Calculated properties

PBEsol (partly with r2SCAN force constants) + T-matrix predicts that Fe replacing Si (FeSi) in 3C-CSi in F-43m (charge -1, 5 unpaired electrons) (remark: not checked against measurements; the defect's scattering is probably a little low; a charged defect's resonance can depend on the cell's size; leaves out scattering by the defect's spin or reorientation) has a ν_res, lowest resonant scattering frequency of phonons, sharp or broad, from phase shifts of 6.3 THz.